Calculated properties

[r²SCAN+U] Li2MnO2 (space group P-3m1): average Bader volume per Li atom = 2.8 Å3, average Bader volume per Mn atom = 9.9 Å3, average Bader volume per O atom = 15.2 Å3
[r²SCAN+rVV10] orthorhombic Hg4AsI5 (space group #64): average Bader volume per Hg atom = 26.2 Å3, average Bader volume per As atom = 21.8 Å3, average Bader volume per I atom = 46.2 Å3
[r²SCAN+rVV10] monoclinic C10H14BrN3O2 (space group #9): average Bader volume per C atom = 9.9 Å3, average Bader volume per H atom = 4.7 Å3, average Bader volume per O atom = 20.0 Å3, average Bader volume per N atom = 13.6 Å3, average Bader volume per Br atom = 40.6 Å3
[DFT-r2SCAN] monoclinic Rh6BSb2 (space group #12): average Bader volume per Rh atom = 15.4 Å3, average Bader volume per B atom = 5.7 Å3, average Bader volume per Sb atom = 16.4 Å3
[DFT-r2SCAN] olivine-type HoNaGeO4: average Bader volume per Na atom = 8.3 Å3, average Bader volume per Ho atom = 13.6 Å3, average Bader volume per Ge atom = 8.0 Å3, average Bader volume per O atom = 16.4 Å3
[DFT-r2SCAN] tetragonal RhMoNb6 (space group #139): average Bader volume per Nb atom = 16.4 Å3, average Bader volume per Mo atom = 18.5 Å3, average Bader volume per Rh atom = 20.1 Å3
[r²SCAN+rVV10] trigonal RbPSe3 (space group #152): average Bader volume per Rb atom = 28.1 Å3, average Bader volume per P atom = 15.3 Å3, average Bader volume per Se atom = 35.1 Å3
[DFT-r2SCAN] VWRuPt (space group Pmmm): average Bader volume per V atom = 9.3 Å3, average Bader volume per W atom = 14.4 Å3, average Bader volume per Ru atom = 15.4 Å3, average Bader volume per Pt atom = 18.2 Å3
[DFT-r2SCAN] rhombohedral MgThAsN (space group #166): average Bader volume per Th atom = 20.7 Å3, average Bader volume per Mg atom = 6.4 Å3, average Bader volume per As atom = 37.9 Å3, average Bader volume per N atom = 16.3 Å3
[r²SCAN+U+rVV10] monoclinic In2Mn2TlCl7 (space group #12): average Bader volume per Tl atom = 30.4 Å3, average Bader volume per Mn atom = 10.8 Å3, average Bader volume per In atom = 32.6 Å3, average Bader volume per Cl atom = 28.7 Å3
[DFT-r2SCAN] orthorhombic In2Au2Y (space group #59): average Bader volume per Y atom = 15.8 Å3, average Bader volume per Au atom = 27.3 Å3, average Bader volume per In atom = 23.0 Å3
[DFT-r2SCAN] MnRuIr2 (space group I4/mmm): average Bader volume per Mn atom = 9.2 Å3, average Bader volume per Ru atom = 13.7 Å3, average Bader volume per Ir atom = 16.1 Å3
[r²SCAN+rVV10] orthorhombic RbFr4Br5 (space group #71): average Bader volume per Fr atom = 45.9 Å3, average Bader volume per Rb atom = 31.3 Å3, average Bader volume per Br atom = 48.6 Å3
[DFT-r2SCAN] Hf4FePd (space group P4/mcc): average Bader volume per Hf atom = 17.9 Å3, average Bader volume per Fe atom = 19.5 Å3, average Bader volume per Pd atom = 22.4 Å3
[DFT-r2SCAN] orthorhombic FeY3 (space group #62): average Bader volume per Y atom = 23.7 Å3, average Bader volume per Fe atom = 37.2 Å3
[DFT-r2SCAN] rhombohedral Al2ZnMgSc4 (space group #166): average Bader volume per Sc atom = 13.4 Å3, average Bader volume per Mg atom = 8.2 Å3, average Bader volume per Zn atom = 24.9 Å3, average Bader volume per Al atom = 36.1 Å3
[DFT-r2SCAN] tetragonal Ca5Ge2P (space group #140): average Bader volume per Ca atom = 16.1 Å3, average Bader volume per Ge atom = 37.7 Å3, average Bader volume per P atom = 45.4 Å3
[DFT-r2SCAN] orthorhombic Al3Pt2Hf (space group #26): average Bader volume per Hf atom = 13.5 Å3, average Bader volume per Pt atom = 32.4 Å3, average Bader volume per Al atom = 7.3 Å3
[r²SCAN+U] Na3TiF6 (space group P21/c): average Bader volume per Na atom = 8.2 Å3, average Bader volume per Ti atom = 8.0 Å3, average Bader volume per F atom = 15.6 Å3
[DFT-r2SCAN] FeNiRh4In2 (space group P4/mmm): average Bader volume per Fe atom = 10.8 Å3, average Bader volume per Ni atom = 11.6 Å3, average Bader volume per Rh atom = 16.9 Å3, average Bader volume per In atom = 13.8 Å3
[DFT-r2SCAN] tetragonal GaNbSc (space group #129): average Bader volume per Sc atom = 12.4 Å3, average Bader volume per Nb atom = 18.7 Å3, average Bader volume per Ga atom = 27.0 Å3
[DFT-r2SCAN] tetragonal CuPd2Ti (space group #123): average Bader volume per Ti atom = 9.5 Å3, average Bader volume per Pd atom = 17.9 Å3, average Bader volume per Cu atom = 12.1 Å3
[DFT-r2SCAN] orthorhombic CuP (space group #63): average Bader volume per Cu atom = 12.7 Å3, average Bader volume per P atom = 16.7 Å3
[r²SCAN+rVV10] orthorhombic Ag3Nd2CsTe5 (space group #63): average Bader volume per Cs atom = 36.9 Å3, average Bader volume per Ag atom = 23.2 Å3, average Bader volume per Nd atom = 21.0 Å3, average Bader volume per Te atom = 40.4 Å3